{"compound": "a single Mo adatom on Cu(110)", "method": "transition-state theory on RPBE with r²SCAN+rVV10's prefactor", "remark": "the same calculation in r2SCAN+rVV10 missed its lab check on barriers; the adatom is metastable, as it's lower once it enters or rearranges the surface; functionals disagree on its spin", "hopping rate per path in the easiest direction at 25 °C [s⁻¹]": 3.8e+09, "hopping rate per path in the easiest direction at 100 °C [s⁻¹]": 1.3e+10, "hopping rate per path in the easiest direction at 250 °C [s⁻¹]": 5e+10}
{"compound": "hafnium adatom on ruthenium (0001)", "method": "transition-state theory on PBEsol with r²SCAN+rVV10's prefactor", "remark": "the same calculation in r2SCAN+rVV10 missed its lab check on barriers", "hopping rate per path in the easiest direction at 25 °C [s⁻¹]": 540000, "hopping rate per path in the easiest direction at 100 °C [s⁻¹]": 1.1e+07, "hopping rate per path in the easiest direction at 250 °C [s⁻¹]": 3.5e+08, "hopping rate per path in the easiest direction at 400 °C [s⁻¹]": 2.3e+09}